First-principles data

Y6Cu16Zn7 (Fm-3m) was studied in r²SCAN, where its average volume per atom equals 15.7 Å³ per atom. Li2HgAl2S5 (C2) was studied in r²SCAN, where its E_f equals -1.20 eV/atom. Within r²SCAN, RhInSb (F-43m) is found to have an E_f of -0.43 eV/atom. Within r2SCAN+rVV10, Zn2GaSbN4 (Pna21) is found to have a bulk modulus of 168 GPa. Within r²SCAN, Li3CuCl4 (Pmn21) is found to have a calculated minimum vertical gap between the valence and conduction bands of 3.19 eV. Within r²SCAN, a neutral nitrogen-site vacancy in ordered Hf0.8Ti0.2N (R-3m) (μ_N at the N-rich limit) is found to have an energy of formation of 3.22 eV. MgSi2B12 (Pnma) was studied in HSE, where its calculated band gap E_g equals 2.64 eV. Li2Ca2MgSn2Te6 (R-3m) was studied in DD-RSH-CAM with spin-orbit coupling, where its calculated DD-RSH-CAM minimum direct gap minus fundamental gap equals 0.11 eV. Within r2SCAN+U, copper(II) chromate (Cmcm) is found to have a magnetization M of 0.00 μB/atom. BaLa2IrPdPt (Cmcm) was studied in r2SCAN+rVV10, where its calculated band gap E_g equals 0.00 eV. TlAg16Al7B8Se32 (P-4) was studied in r2SCANh, where its calculated band gap E_g equals 1.94 eV. RbHf2N3(0001) surface (P-3m1) was studied in r²SCAN, where its work function Φ equals 1.66 eV. Pt2Se3(0001) surface (R-3m) was studied in r2SCAN+rVV10, where its work function Φ equals 5.18 eV. Within r2SCAN+U, copper aluminate (P4122) is found to have a shear modulus of 92 GPa and a Young modulus of 241 GPa. Within r²SCAN, the (110) surface of L12 Fe3Al (Pm-3m) is found to have a work function Φ of 4.17 eV. Within HSE, iron selenide (I-4m2) is found to have a calculated minimum vertical gap between the valence and conduction bands of 2.86 eV. RbTa7Mo2N10 (P-6m2) was studied in r2SCAN+rVV10, where its magnetization M equals 0.00 μB/atom. Within r²SCAN, a neutral copper-site vacancy in Pa2CuAu3 (Fmmm) (μ_Cu at the Cu-rich limit) is found to have an energy of formation of 1.16 eV. hexagonal dysprosium hydroxide(10-10) surface (against: GaAs) was studied in r2SCAN+rVV10 (remark: 4f levels left out), where its ionization potential (semilocal DFT) equals 5.81 eV and its χ (semilocal DFT) equals 1.52 eV. Within GGA-PBEsol, YAu4In5Sn2 (P-42m) is found to have an E_f of -0.35 eV/atom. LaHoSiO4Te (Pbcm) was studied in r²SCAN, where its E_f equals -3.21 eV/atom. Mn3Co8Si5 (Pm-3m) was studied in r²SCAN, where its bulk modulus equals 238 GPa. Within r²SCAN, K3V2AsO8 (P1) is found to have a magnetization M of 0.00 μB/atom. Ti4Nb2Re4Hg3 (I4/mmm) was studied in r²SCAN, where its magnetization M equals 0.00 μB/atom.